rutile GeO2 in P42/mnm, P on O's site by r2SCAN with HSE06 band edges (remark: the host's gap may be too narrow; this method missed its lab check) -> (0/-1) charge transition level above the VBM 3.56 eV, (0/-1) charge transition level below the CBM 0.19 eV
amorphous Al2O3 on amorphous InGaZn4O7, O atom (bonded to 1 H at 0.98 Å, 1 Al at 1.92 Å and 1 Zn at 2.07 Å; bonded to the added H; 0.1 Å into the amorphous InGaZn4O7 from the interface) at C on O's site with added H (charge +4; spin moment 1 μB; 1.6 Å into the amorphous InGaZn4O7 from the interface) in a stack by PBEsol ΔSCF on HSE06 geometries (remark: atoms' shifts narrowly missed their lab check; one small model of the interface; the mean of any spin-split line; includes a wider rearrangement of the stack; a lower structure may be missing) -> O 1s binding energy shift relative to the average inside the defect-free amorphous InGaZn4O7 2.21 eV